First-principles data

DFT-PBEsol gives a (100)-oriented Co2Sb surface in P4/nmm, no. 129 (9.3 Å film) a DOS within ~0.2 eV of EF of 1.326 states/eV per atom, a spin polarisation near the Fermi level of -46.44 % and a maximum local spin moment of 1.533 Bohr magnetons. DFT-r2SCAN gives CsI in Fm-3m a Voigt–Reuss–Hill shear modulus of 4.63 GPa, a Hill-averaged Young's modulus of 11.98 GPa, a stiffness matrix element C11 of 24.12 GPa, a stiffness matrix element C12 of 2.57 GPa, a stiffness matrix element C44 of 2.41 GPa and a Poisson's ratio (Voigt–Reuss–Hill average) of 0.295. Experiment gives CsI (CsCl type, Pm-3m) a Poisson's ratio of 0.256 (300 K, Hill average of measured single-crystal constants, ultrasonic pulse). Experiment gives CsI (cubic, Pm-3m) a shear modulus of 7.1 GPa (polycrystal, 293 K) and a Young's modulus of 18 GPa (polycrystal, 293 K). DFT-PBEsol predicts that a (100)-oriented Ga3Al2AsSb4 surface in Imm2, no. 44 (4.3 Å film) has a surface energy γ of 0.52 J/m^2. DFT-PBE gives Si_i^{0} in SnSi3 in P-4m2, no. 115 (32-atom cell, Sn-rich) (remark: doubtful: it includes the strain energy of another functional's geometry) an E_f of 3.22 eV. r²SCAN+D3(BJ) gives In6Te2Se3S in Cm, no. 8 a unit-cell edge length a of 20.79 Å, a b lattice parameter of 4.095 Å, a unit-cell parameter c of 10.04 Å, a ρ of 5.309 g/cc, a mean nearest-neighbour distance of 2.652 Å and an interaxial angle β in the conventional cell of 117.5 degrees. PET-OMat-S (machine-learned potential) gives V_Si^{0} (6-fold site) in PdNi3Ge2Si2 in Pm, no. 6 (32-atom cell, from the pure elements) an E_f of 1.54 eV. HSE06@PBE gives PbSiO3 in Pm-3m a calculated largest spacing between adjacent energy levels near the Fermi level of 2.769 eV and a calculated ε(lowest unoccupied) − ε(highest occupied) of 2.769 eV. DFT-PBE gives Ga_Si (site 6 of 7) in GeSi7C8 in P3m1, no. 156 (4.76% Ga) a unit-cell edge length a of 3.127 Å, a unit-cell parameter c of 20.53 Å and a lattice volume change on a per-atom basis of 0.979 %. DFT-r2SCAN gives the (100) surface of ZrCuSiAs in P4/nmm (3.6 Å film) a work function φ of 4.75 eV. MACE-MPA-0 (machine-learned potential) predicts that In2AlSbAs2 in P3m1, no. 156 has an E_form of -0.21 eV/atom. PW91 gives a (110)-oriented AgCd surface in Pm-3m, no. 221 (7.0 Å film) (remark: doubtful) a DOS within ~0.2 eV of EF of 0.359 states/eV per atom. DFT (LDA) gives Ga2SeS in R3m, no. 160 (remark: doubtful: it includes the strain energy of another functional's geometry) an E_form of -0.61 eV/atom. DFT-r2SCAN predicts that a (010)-oriented Cu3Al surface in P2_1/m, no. 11 (6.7 Å film) (remark: doubtful) has a DOS within ~0.2 eV of EF of 0.307 states/eV per atom. DFT-r2SCAN predicts that a (110)-oriented Cs2BrI surface in P4/mmm, no. 123 (9.3 Å film) has a surface energy γ of 0.15 J/m^2. DFT-PBEsol gives Nb4InC3 in P6_3/mmc, no. 194 an E_form of -0.64 eV/atom. MACE-MPA-0 (machine-learned potential) predicts that NaCd3 in Fm-3m, no. 225 has an E_form of -0.09 eV/atom.